When MgSc7In8Te16 (C2/m) is calculated with r2SCAN meta-GGA, the crystallographic density D$_x$ is 5.61 g/cm^3, the decomposition energy (negative if stable) is 33 meV/atom, the cohesive energy per atom is 3.63 eV atom⁻¹ and the total density of states (TDOS) at E$_F$ is 0.07 per eV per atom.